DFT results

According to r2SCAN, PtBe intermetallic (P4/mmm) has a G of 95 GPa and a Young's modulus E of 250 GPa.
According to HSE06, the zinc molybdenum oxide ZnMo2O7 (R-3) has a computed smallest direct gap of 5.11 eV.
According to r2SCAN, Y2ScFe6Os3B6 (R-3m) has a relative increase in magnetic moments upon 1% volume expansion of 1.18 %.
At the r2SCAN+rVV10 level, Ni2Bi (Pmma) shows an E_f of 0.05 eV atom⁻¹.
According to r2SCAN, the (114) surface of HfN2 (I4/mcm) has a work function of 4.00 eV.
At the r2SCAN+rVV10 level, ErCoO3 (Pnma) (remark: 4f moments left out) shows a magnetic moment of 0.00 μ_B/atom.
At the r2SCAN level, LiBe4In4Al5Si6N20 (1 1 0) (Pc) (remark: may be polar) shows a specific surface energy of 2.12 J m⁻².
At the r2SCAN+rVV10 level, the magnesium iron selenide Mg2Fe2Se5 (C2/m) shows a V/N of 20.8 Å3/atom.